Simulation summary

- ZnF₂(110), reaction Zn* + 2 F* + 2 HNMe2(g) → Zn vacancy + Zn(NMe2)2(g) + 2 HF(g) at a top Zn atom (originally bonded to 5 F), A = 1.65 nm² per surface cell: HSE06-D3(BJ)//r²SCAN+rVV10 (remark: r2SCAN+rVV10 missed its lab check on which materials etch) energy of the overall reaction per atom removed 4.77 eV
- bulk AlF3 [R-3c], etch reaction AlF3(s) + 3 NH3(g) → Al(NH2)3(g) + 3 HF(g): rev-vdW-DF2//r²SCAN+rVV10 (remark: only r2SCAN+rVV10 has a lab check's verdict) energy of the overall reaction per atom removed 5.78 eV
- fluorinated monoclinic HfO2(-111), with 18.3 F per nm², reaction Hf* + 4 F* + NH3(g) → Hf vacancy + HfF3(NH2)(g) + HF(g) at a top Hf atom (originally bonded to already come out onto the surface, 6.3 Å from its site, and has 6 F), in a rebuilt form of the surface, 1.31 nm² cell: HSE06-D3(BJ)//r²SCAN+rVV10 (remark: r2SCAN+rVV10 missed its lab check on which materials etch; the surface has many rebuilt forms, and lower ones may exist; the surface is metastable, as it has a lower form) energy of the overall reaction per atom removed 3.75 eV
- AgCl(100), reaction Ag* + Cl* + Hacac(g) → Ag vacancy + Ag(acac)(g) + HCl(g) at a top Ag atom (originally bonded to 4 Cl), A = 1.81 nm² per surface cell: ωB97M-V//r²SCAN+rVV10 (remark: r2SCAN+rVV10 missed its lab check on which materials etch; the whole slab distorted, so it may not be the real surface) energy of the overall reaction per atom removed 3.79 eV
- LaF3(0001), reaction La* + 3 F* + 2 SiCl4(g) → La vacancy + LaFCl2(g) + 2 SiFCl3(g) at a top La atom (originally bonded to 9 F), 1.33 nm² cell: RPBE//r²SCAN+rVV10 (remark: r2SCAN+rVV10 missed its lab check on which materials etch) energy of the overall reaction per atom removed 2.29 eV
- bulk FeCl2 [C2/m], etch reaction FeCl2(s) + 2 PMe3(g) → FeCl2(PMe3)2(g): rev-vdW-DF2//r²SCAN+rVV10 (remark: only r2SCAN+rVV10 has a lab check's verdict) energy of the overall reaction per atom removed -0.73 eV
- fluorinated ZnO(101̄0) in the wurtzite structure, 11.9×10¹⁴ F/cm², reaction Zn* + 2 F* + 2 N2H4(g) → Zn vacancy + ZnF2(N2H4)2(g) at a top Zn atom (originally bonded to 4 F and 1 O), A = 1.34 nm² per surface cell: ωB97M-V//r²SCAN+rVV10 (remark: not checked against measurements; the surface is metastable, as it has a lower form) energy of the overall reaction per atom removed 0.57 eV
- β-phase ZrF₄(100), reaction Zr* + 4 F* + H2(g) → Zr vacancy + ZrHF3(g) + HF(g) at a top Zr atom (originally bonded to 6 F), A = 1.54 nm² per surface cell: r²SCAN+rVV10 (remark: this method missed its lab check on which materials etch) energy of the overall reaction per atom removed 5.70 eV
- NiF₂(110), reaction Ni* + 2 F* + 2 CH4(g) → Ni vacancy + Ni(CH3)2(g) + 2 HF(g) at a top Ni atom (originally bonded to 5 F), A = 1.20 nm² per surface cell: r²SCAN+rVV10 (remark: this method missed its lab check on which materials etch; another spin state is close in energy) energy of the overall reaction per atom removed 8.14 eV
- Co(0001) surface with an adatom, reaction Co* + 4 CO(g) → Co(CO)4(g) at the added Co atom (originally bonded to 3 Co), A = 1.31 nm² per surface cell: rev-vdW-DF2//r²SCAN+rVV10 (remark: not checked against measurements) energy of the overall reaction per atom removed -3.37 eV
- GaF₃(011̄2) (5-fold-coordinated site), reaction Ga* + 3 F* + 2 HNMe2(g) → Ga vacancy + GaF(NMe2)2(g) + 2 HF(g) at a top Ga atom (originally bonded to 5 F), A = 2.01 nm² per surface cell: HSE06-D3(BJ)//r²SCAN+rVV10 (remark: r2SCAN+rVV10 missed its lab check on which materials etch) energy of the overall reaction per atom removed 4.91 eV
- bulk MgF₂ crystal [P42/mnm], etch reaction MgF2(s) + 2 HNMe2(g) → Mg(NMe2)2(g) + 2 HF(g): RPBE//r²SCAN+rVV10 (remark: only r2SCAN+rVV10 has a lab check's verdict) energy of the overall reaction per atom removed 5.92 eV
- fluorine-passivated β-Ga₂O₃(010) with 11.6 fluorine atoms per nm², reaction Ga* + 3 F* + 2 Hacac(g) → Ga vacancy + GaF(acac)2(g) + 2 HF(g) at a top Ga atom (originally bonded to 3 F and 2 O), A = 1.37 nm² per surface cell: r²SCAN+rVV10 (remark: this method missed its lab check on which materials etch; the surface is metastable, as it has a lower form) energy of the overall reaction per atom removed 3.84 eV
- YF3(010), reaction Y* + 3 F* + CH4(g) → Y vacancy + YF2(CH3)(g) + HF(g) at a top Y atom (originally bonded to 8 F), 1.66 nm² cell: r²SCAN+rVV10 (remark: this method missed its lab check on which materials etch) energy of the overall reaction per atom removed 9.30 eV
- HfF4(100), reaction Hf* + 4 F* + PMe3(g) → Hf vacancy + HfF4(PMe3)(g) at a top Hf atom (originally bonded to 6 F), 1.52 nm² cell: HSE06-D3(BJ)//r²SCAN+rVV10 (remark: not checked against measurements) energy of the overall reaction per atom removed 2.25 eV
- amorphous Al₂O₃ with 7.2 F/nm², reaction Al* + 3 F* + pyridine(g) → Al vacancy + AlF3(py)(g) (py = pyridine) at a top Al atom (originally bonded to 2 O and 2 F), A = 1.11 nm² per surface cell: r²SCAN+rVV10 (remark: not checked against measurements; one patch of a glass that a learned potential made; the surface is metastable, as it has a lower form) energy of the overall reaction per atom removed 1.32 eV
- Ag(111) surface with an adatom, reaction Ag* + HI(g) + PMe3(g) → AgI(PMe3)(g) + 0.5 H2(g) at the added Ag atom (originally bonded to 3 Ag), A = 1.80 nm² per surface cell: r²SCAN+rVV10 (remark: not checked against measurements) energy of the overall reaction per atom removed -1.27 eV
- fluorinated rutile SnO2(110), with 9.3 F per nm², reaction Sn* + 4 F* + Sn(acac)2(g) → Sn vacancy + SnF3(acac)(g) + SnF(acac)(g) at a top Sn atom (originally bonded to 5 O and 1 F), 1.29 nm² cell: rev-vdW-DF2//r²SCAN+rVV10 (remark: r2SCAN+rVV10 missed its lab check on which materials etch; sensitive to the slab's thickness) energy of the overall reaction per atom removed 4.06 eV
- NiCl2(10-14), reaction Ni* + 2 Cl* + H(Me2amd)(g) → Ni vacancy + NiCl(Me2amd)(g) + HCl(g) (Me2amd = N,N'-dimethylacetamidinate) at a top Ni atom (originally bonded to 5 Cl), 1.44 nm² cell: HSE06-D3(BJ)//r²SCAN+rVV10 (remark: r2SCAN+rVV10 missed its lab check on which materials etch) energy of the overall reaction per atom removed 3.41 eV
- fluorinated (1̄11) facet of m-ZrO₂ carrying 18.0 F per square nanometre, reaction Zr* + 4 F* + 2 PMe3(g) → Zr vacancy + ZrF4(PMe3)2(g) at a top Zr atom (originally bonded to already come out onto the surface, 6.4 Å from its site, and has 6 F), on a reconstructed surface, cell area 1.33 nm²: rev-vdW-DF2//r²SCAN+rVV10 (remark: not checked against measurements; the surface has many rebuilt forms, and lower ones may exist; the surface is metastable, as it has a lower form) energy of the overall reaction per atom removed 0.60 eV
- ScF₃(100) (5-fold-coordinated site), reaction Sc* + 3 F* + 3 SiI4(g) → Sc vacancy + ScI3(g) + 3 SiFI3(g) at a top Sc atom (originally bonded to 5 F), A = 1.62 nm² per surface cell: rev-vdW-DF2//r²SCAN+rVV10 (remark: r2SCAN+rVV10 missed its lab check on which materials etch; the vacancy's form may be peculiar to r2SCAN+rVV10) energy of the overall reaction per atom removed 4.37 eV
- HfF₄(100), reaction Hf* + 4 F* + 3 C2H6(g) → Hf vacancy + HfF(C2H5)3(g) + 3 HF(g) at a top Hf atom (originally bonded to 6 F), A = 1.52 nm² per surface cell: RPBE//r²SCAN+rVV10 (remark: r2SCAN+rVV10 missed its lab check on which materials etch) energy of the overall reaction per atom removed 8.28 eV
- CoCl2(10-14), reaction Co* + 2 Cl* + 2 Hhfac(g) → Co vacancy + Co(hfac)2(g) + 2 HCl(g) at a top Co atom (originally bonded to 5 Cl), 1.49 nm² cell: r²SCAN+rVV10 (remark: this method missed its lab check on which materials etch; another spin state is close in energy) energy of the overall reaction per atom removed 2.00 eV
- bulk MnCl₂ crystal [R-3m], etch reaction MnCl2(s) + Hhfac(g) → MnCl(hfac)(g) + HCl(g): rev-vdW-DF2//r²SCAN+rVV10 (remark: only r2SCAN+rVV10 has a lab check's verdict) energy of the overall reaction per atom removed 1.79 eV
- CuCl2(001), reaction Cu* + 2 Cl* + PMe3(g) → Cu vacancy + CuCl2(PMe3)(g) at a top Cu atom (originally bonded to 4 Cl), 1.67 nm² cell: RPBE//r²SCAN+rVV10 (remark: not checked against measurements; a lower magnetic state may exist; its electronic state is in doubt) energy of the overall reaction per atom removed -0.10 eV
- CaF₂(111), reaction Ca* + 2 F* + SiBr4(g) → Ca vacancy + CaFBr(g) + SiFBr3(g) at a top Ca atom (originally bonded to 7 F), A = 1.52 nm² per surface cell: rev-vdW-DF2//r²SCAN+rVV10 (remark: r2SCAN+rVV10 missed its lab check on which materials etch) energy of the overall reaction per atom removed 5.18 eV
- bare bixbyite-type In₂O₃(111), reaction In* + 3 Hhfac(g) → In vacancy holding 3 H + In(hfac)3(g) at a top In atom (originally bonded to 5 O), A = 1.78 nm² per surface cell: RPBE//r²SCAN+rVV10 (remark: r2SCAN+rVV10 missed its lab check on which materials etch) energy of the overall reaction per atom removed -0.73 eV
- bulk MgCl2 [R-3m], etch reaction MgCl2(s) + 2 CH3CN(g) → MgCl2(CH3CN)2(g): rev-vdW-DF2//r²SCAN+rVV10 (remark: only r2SCAN+rVV10 has a lab check's verdict) energy of the overall reaction per atom removed 0.63 eV
- bulk CuCl [F-43m], etch reaction CuCl(s) + 2 CNCH3(g) → CuCl(CNCH3)2(g): RPBE//r²SCAN+rVV10 (remark: only r2SCAN+rVV10 has a lab check's verdict) energy of the overall reaction per atom removed -1.35 eV
- bulk InF3 [R-3c], etch reaction InF3(s) + pyridine(g) → InF3(py)(g) (py = pyridine): HSE06-D3(BJ)//r²SCAN+rVV10 (remark: only r2SCAN+rVV10 has a lab check's verdict) energy of the overall reaction per atom removed 1.72 eV
- bulk CuI crystal [F-43m], etch reaction CuI(s) + CO(g) → CuI(CO)(g): rev-vdW-DF2//r²SCAN+rVV10 (remark: only r2SCAN+rVV10 has a lab check's verdict) energy of the overall reaction per atom removed 0.39 eV
- fluorinated (1̄11) facet of m-ZrO₂ carrying 18.0 F per square nanometre, reaction Zr* + 4 F* + Sn(acac)2(g) → Zr vacancy + ZrF3(acac)(g) + SnF(acac)(g) at a top Zr atom (originally bonded to already come out onto the surface, 6.4 Å from its site, and has 6 F), on a reconstructed surface, cell area 1.33 nm²: HSE06-D3(BJ)//r²SCAN+rVV10 (remark: r2SCAN+rVV10 missed its lab check on which materials etch; the surface has many rebuilt forms, and lower ones may exist; the surface is metastable, as it has a lower form) energy of the overall reaction per atom removed 2.00 eV